{"compound": "low-density amorphous structure of InGaZnO4 at 5.24 grams per cubic centimetre", "system": "In atom (bonded to 4 O and 1 H; to 5 O without the defect; 1.86 Å from the defect) at an O vacancy holding one H (charge +1; as H on metal; the missing O was bonded to 1 In and 2 Zn; nearest metals In at 1.9 Å, Zn at 2.2 Å, Zn at 2.3 Å, Zn at 3.3 Å and In at 4.1 Å)", "method": "HSE06 on r2SCAN geometries", "remark": "such values missed their lab check, which had only other elements; a learned potential made the glass; includes a lasting rearrangement of the glass; the sign means little, as η is near 1", "C_Q (e²qQ/h) of ¹¹⁵In [MHz]": 117}